DFT results

RPBE//r²SCAN+rVV10 predicts that the reaction O-Zr(NMe2)3* + H → O-Zr(NMe2)2* + HNMe2 (ligand's removal by a hydrogen atom; following O-H* + Zr(NMe2)4 → O-Zr(NMe2)3* + HNMe2; the grafted Zr is bonded to one O and one OH of the surface) on silanol-terminated SiO2(101) in the α-cristobalite structure, α_OH = 4.9 OH/nm² (single silanols only) (surface supercell of 1.63 nm²) (remark: not checked against measurements; a lower path may exist; an electron probably moves on adsorption; the surface has already gained unpaired spins) has an E_a (relative to the adsorbed state) of 0.49 eV.
B3LYP-D4/C-PCM with no outer waters gives the aqueous [TiO(C2H5NO2)(H2O)4]²⁺ ion (distorted octahedral, singlet, ligand bound by 1 carboxyl O, protonated at amine N; ligand, in any protonation state: glycinate) an O–H bond length of the H with the most positive partial charge of 0.972 angstrom, a zero-point energy correction of 487.2 kJ mol⁻¹ and a CN(Ti) of 6.